Computed values

crystal	space group	functional	E$_{f}$ [eV/atom]
Al$_{8}$Cu$_{4}$Lu	I4/mmm	DFT-r2SCAN	-0.32
La3Ta2N6	C2/m	DFT-r2SCAN	-1.20
FrSbO$_{3}$	R-3	rev-vdW-DF2	-1.59
MgBa$_{3}$Se$_{2}$S$_{3}$	P6$_{3}$/mcm	r²SCAN+rVV10	-1.96